Calculated properties

compound & space group & functional & result \\
\hline
Cu2SbF8 & C2/m & r2SCAN+U & Cu 3d contribution to N(E_F) in states per eV per Cu atom 0.71; Sb 5s contribution to N(E_F) in states per eV per Sb atom 0.015; Sb 5p contribution to N(E_F) in states per eV per Sb atom 0.003; F 2p contribution to N(E_F) in states per eV per F atom 0.030 \\
CrRh5Zn4 & #123 & r2SCAN meta-GGA & Cr 3d contribution to N(E_F) in states per eV per Cr atom 0.73; Rh 4d contribution to N(E_F) in states per eV per Rh atom 0.69; Zn 3d contribution to N(E_F) in states per eV per Zn atom 0.019 \\
Y5RuIr2 & #55 & r2SCAN meta-GGA & Y 4d contribution to N(E_F) in states per eV per Y atom 0.60; Ru 4d contribution to N(E_F) in states per eV per Ru atom 0.17; Ir 5d contribution to N(E_F) in states per eV per Ir atom 0.23 \\
MgTaRu2 & #225 & r2SCAN meta-GGA & Ta 5d contribution to N(E_F) in states per eV per Ta atom 0.56; Ru 4d contribution to N(E_F) in states per eV per Ru atom 0.77 \\
Ba2Sr3Ga4 & #14 & r2SCAN meta-GGA & Ba 5d contribution to N(E_F) in states per eV per Ba atom 0.71; Sr 4d contribution to N(E_F) in states per eV per Sr atom 0.45; Ga 4s contribution to N(E_F) in states per eV per Ga atom 0.007; Ga 4p contribution to N(E_F) in states per eV per Ga atom 0.62 \\
CaYPd6 & #123 & r2SCAN meta-GGA & Ca 3d contribution to N(E_F) in states per eV per Ca atom 0.33; Y 4d contribution to N(E_F) in states per eV per Y atom 0.51; Pd 4d contribution to N(E_F) in states per eV per Pd atom 0.52 \\
Ca3La2Ag9 & #21 & r2SCAN meta-GGA & Ca 3d contribution to N(E_F) in states per eV per Ca atom 0.53; La 5d contribution to N(E_F) in states per eV per La atom 1.20; La 4f contribution to N(E_F) in states per eV per La atom 0.16; Ag 4d contribution to N(E_F) in states per eV per Ag atom 0.032 \\
Co2AlB2 & Cmmm & r2SCAN meta-GGA & Co 3d contribution to N(E_F) in states per eV per Co atom 0.66; Al 3p contribution to N(E_F) in states per eV per Al atom 0.10; B 2p contribution to N(E_F) in states per eV per B atom 0.15 \\
Co3Rh2 & #71 & r2SCAN meta-GGA & Co 3d contribution to N(E_F) in states per eV per Co atom 0.65; Rh 4d contribution to N(E_F) in states per eV per Rh atom 0.62 \\
Sc3IrZn2 & #65 & r2SCAN meta-GGA & Sc 3d contribution to N(E_F) in states per eV per Sc atom 0.73; Ir 5d contribution to N(E_F) in states per eV per Ir atom 0.42; Zn 3d contribution to N(E_F) in states per eV per Zn atom 0.015 \\
Mn3Pd2Au6 & #12 & r2SCAN meta-GGA & Mn 3d contribution to N(E_F) in states per eV per Mn atom 0.19; Pd 4d contribution to N(E_F) in states per eV per Pd atom 0.20; Au 5d contribution to N(E_F) in states per eV per Au atom 0.054 \\
Zr2RhPd5 & #55 & r2SCAN meta-GGA & Zr 4d contribution to N(E_F) in states per eV per Zr atom 0.21; Rh 4d contribution to N(E_F) in states per eV per Rh atom 0.69; Pd 4d contribution to N(E_F) in states per eV per Pd atom 0.23 \\
Ag2Zn2F7 & Fd-3m & r2SCAN meta-GGA & Ag 4d contribution to N(E_F) in states per eV per Ag atom 0.89; Zn 3d contribution to N(E_F) in states per eV per Zn atom 0.011; F 2p contribution to N(E_F) in states per eV per F atom 0.11 \\
Hf2Mo2C3 & #12 & r2SCAN meta-GGA & Hf 5d contribution to N(E_F) in states per eV per Hf atom 0.28; Mo 4d contribution to N(E_F) in states per eV per Mo atom 0.84; C 2p contribution to N(E_F) in states per eV per C atom 0.13 \\
FePd2Pt5 & #139 & r2SCAN meta-GGA & Fe 3d contribution to N(E_F) in states per eV per Fe atom 0.30; Pd 4d contribution to N(E_F) in states per eV per Pd atom 0.78; Pt 5d contribution to N(E_F) in states per eV per Pt atom 0.77 \\
Ba2AuZn3Al4 & P-4m2 & r2SCAN meta-GGA & Ba 5d contribution to N(E_F) in states per eV per Ba atom 0.74; Au 5d contribution to N(E_F) in states per eV per Au atom 0.11; Zn 3d contribution to N(E_F) in states per eV per Zn atom 0.013; Al 3p contribution to N(E_F) in states per eV per Al atom 0.57 \\